Simulation summary

Task: estimate the DFT-r2SCAN result for Ba8SrIn4N in I4/m.
Answer: In quadrupolar coupling magnitude 55.5 MHz, highest ν_NQR(In) 9.25 MHz, V_zz(N) 3.19 ×10²¹ V/m², asymmetry parameter η of the N EFG tensor 0.00, N quadrupolar coupling magnitude 1.58 MHz and highest ν_NQR(N) 1.18 MHz

Q: What does r²SCAN with HSE06 band edges give for a Ga_i center in Ga2Si2O7 in P2_1/c, no. 14 (growth conditions most conducive to defect formation) (remark: further charges may be stable)?
A: The defect formation energy at the valence band maximum (q = +1) is 0.06 eV.

Q: What does DD-RSH-CAM give for O vacancy in LaNbO4 in I41/a?
A: The (1-/2-) level relative to the valence band maximum is 5.99 eV and the (1-/2-) level's depth below the conduction band minimum is 1.06 eV.

Q: What does DFT-r2SCAN give for Li2IrO3 in P-1, no. 2?
A: The m*_DOS (electrons) is 9.5 m_e, the N_C (300 K) is 7.3e+20 cm^-3, the energy offset of the second conduction band from the first is 1.67 eV, the hole effective mass m_h* is 3.4 m_e, the hole density-of-states effective mass is 6.8 m_e and the N_v at room temperature is 4.5e+20 cm^-3.

Task: estimate the r²SCAN with spin–orbit coupling result for TaV2AuN in P4/mmm, no. 123.
Answer: orbital moment μ_L of V with magnetisation parallel to [1 −1 0] -0.039 μB

Task: estimate the r²SCAN+rVV10 result for Ti2C (110)/RbI (110).
Answer: interface dipole potential step ΔV 1.65 eV

Task: estimate the DFT-r2SCAN result for V6FeSi in Pm-3, no. 200.
Answer: Curie–Weiss temperature -41 K

Task: estimate the r²SCAN with HSE06 band edges result for a Ba_Ca center in Ba2CaC6O6N6 in R-3, no. 148 (equilibrated with the crystal's decomposition phases).
Answer: formation energy ΔE_f with the Fermi level at the center of the bandgap 0.29 eV

Task: estimate the DFT-r2SCAN result for Ba2N2F in C2/c, no. 15 (T/K = 300).
Answer: percentage of κ_lat carried by phonon coherences 5

Q: What does DFT-r2SCAN give for Gd3Ga5O12 garnet (T/K = 300)?
A: The lattice thermal conductivity κ_L for 100 nm grains is 3.1 W/(m·K), the C_V is 2.70 MJ/(m³ K), the heat-capacity-weighted mean anharmonic linewidth relative to frequency (%) is 1.8 and the cubic-to-harmonic force ratio in percent at classical thermal displacements is 15.

Q: What does DFT-r2SCAN give for YCoIrB2 in I-4m2, no. 119?
A: The V_zz(Ir) is 23.9 ×10²¹ V/m², the asymmetry parameter η of the Ir EFG tensor is 0.00, the Ir quadrupolar coupling magnitude is 471 MHz and the highest ν_NQR(Ir) is 235 MHz.

Task: estimate the DFT-r2SCAN result for PtAgAu2 in P4/mmm, no. 123.
Answer: Au quadrupolar coupling magnitude 16.7 MHz and highest ν_NQR(Au) 8.35 MHz

Q: What does r²SCAN+U give for MnGaTaO6 in P4_2nm, no. 102?
A: The one-dimensional rms displacement of Mn atoms at 0 K is 0.034 angstrom, the one-dimensional rms displacement of Ga atoms at 0 K is 0.036 angstrom, the one-dimensional rms displacement of Ta atoms at 0 K is 0.027 angstrom and the one-dimensional rms displacement of O atoms at 0 K is 0.052 angstrom.

Task: estimate the r²SCAN with HSE06 band edges result for F on O's site in Ba3MgNb2O9 in P-3m1 (site 6i at 0.17 0.83 0.67, in the growth that favours it most) (remark: further charges may be stable).
Answer: formation energy ΔE_f with the Fermi level at the center of the bandgap -1.24 eV

Task: estimate the r²SCAN+rVV10 result for PtPb3Bi in P4_2/mnm, no. 136.
Answer: V_zz(Pt) -13.0 ×10²¹ V/m², asymmetry parameter η of the Pt EFG tensor 0.57 and asymmetry parameter η of the Bi EFG tensor 0.26

Q: What does DFT-r2SCAN give for Pt5P2 in C2/c, no. 15?
A: The real part of the relative permittivity at 633 nm is 0.71.

Task: estimate the r²SCAN with spin–orbit coupling result for Ba3CrTi2O9 in C2/m, no. 12.
Answer: orbital magnetic moment of chromium with spins along the b axis -0.034 μB

Task: estimate the DFT-r2SCAN result for Sc2CoNi3 in R-3m.
Answer: bulk modulus divided by modulus of rigidity 2.66

Task: estimate the r²SCAN with spin–orbit coupling result for Mo2Fe3Ni in P6_3/mmc, no. 194.
Answer: Mo orbital magnetic moment (spin quantization axis along c) -0.007 μB, Fe orbital magnetic moment (spin quantization axis along c) 0.058 μB and local orbital moment on Fe for spin quantisation along the a axis 0.054 μB

Q: What does DFT-r2SCAN give for Mg5IrAu2 in Pbam, no. 55?
A: The Au quadrupolar coupling magnitude is 268 MHz and the highest ν_NQR(Au) is 134 MHz.

Task: estimate the DFT-r2SCAN result for Ba2AuGa2 in C2/c, no. 15.
Answer: V_zz(Au) 20.0 ×10²¹ V/m² and asymmetry parameter η of the Au EFG tensor 0.69

Task: estimate the DFT-r2SCAN result for Bi2MnRhO8 in Cmmm.
Answer: A^U 2.6

Task: estimate the DFT-r2SCAN result for Y2Cr2C3 in C2/m, no. 12.
Answer: electronic density of states at the Fermi level N(E_F) 0.33 per eV per atom

Task: estimate the DFT-r2SCAN result for CaIn4Ga2 in P4/nbm, no. 125.
Answer: energy above hull (E_hull) 14 meV/atom

Q: What does DFT-r2SCAN give for CaH2P2O7 in C2/c, no. 15 (T/K = 600)?
A: The heat-carrier mean free path (median) is 11 nm.

Q: What does DFT-r2SCAN give for BaSrCa2Pd in P4/mmm, no. 123?
A: The lowest plasmon frequency is 4.59 eV and the width Δ(ħω) of the transparency band above the plasmon is 0.00 eV.

Task: estimate the DFT-r2SCAN result for Y2IrSi in Amm2, no. 38.
Answer: V_zz(Ir) 20.0 ×10²¹ V/m², asymmetry parameter η of the Ir EFG tensor 0.73, Ir quadrupolar coupling magnitude 395 MHz, highest ν_NQR(Ir) 214 MHz and asymmetry parameter η of the Si EFG tensor 0.26

Task: estimate the DFT-r2SCAN result for Hf3Ir2Ga3 in P-62m, no. 189.
Answer: Ir quadrupolar coupling magnitude 476 MHz and highest ν_NQR(Ir) 238 MHz

Q: What does DFT-r2SCAN give for CeMg12 in I4/mmm, no. 139?
A: The number of interstitial electrons per formula unit is 8.09.

Q: What does r²SCAN+rVV10 with HSE06 band edges give for a Ge4As2Te7 (0001)/Pd3P2S8 (0001) heterostructure?
A: The band offset VBM(Ge4As2Te7) − VBM(Pd3P2S8) is 1.98 eV and the band offset CBM(Ge4As2Te7) − CBM(Pd3P2S8) is -0.42 eV.

Task: estimate the r²SCAN+rVV10 result for Y4CTe2 in C2/m.
Answer: asymmetry parameter η of the C EFG tensor 0.92 and asymmetry parameter η of the Te EFG tensor 0.33

Q: What does r²SCAN+rVV10 give for Ce6US12 in R-3, no. 148?
A: The average partial charge on cerium by Bader partitioning is 1.95 e, the average partial charge on uranium by Bader partitioning is 2.18 e and the average partial charge on sulfur by Bader partitioning is -1.15 e.